Calculated properties

r2SCAN+rVV10//rev-vdW-DF2 run on loss of one H atom from adsorbed CH₂CHCH to the Ir(100) surface, leaving CHCHCH* and H* (remark: the same calculation in rev-vdW-DF2 missed its lab check) finished: activation barrier from the adsorbed reactant = 0.07 eV
rev-vdW-DF2 run on loss of one H atom from adsorbed CHCHCHC to the Rh(100) surface, leaving CCHCHC* and H* (remark: this method missed its lab check) finished: activation barrier from the adsorbed reactant = 0.32 eV
rev-vdW-DF2 run on the reaction Ru(CH2CHCHCH2)(PhEt)* → Ru(CH2CHCHCH)(PhEt)* + H* on Ru(10-15) precovered with 1.2 PhEt per nm², 1.69 nm² cell, PhEt: ethylbenzene (remark: this method missed its lab check on clean surfaces' barriers; an adsorbate's ring lies on the surface, and has nearly left its metal) finished: activation barrier from the adsorbed reactant = 0.42 eV
RPBE//rev-vdW-DF2 run on reaction MoH2Cp2* → MoH2(cyclo[CCHCHCHCH])(Cp)* + H* on Mo(110) precovered with 4.6 H per nm², 1.75 nm² cell (remark: an adsorbate's ring lies on the surface, and has nearly left its metal) finished: activation barrier from the adsorbed reactant = 0.99 eV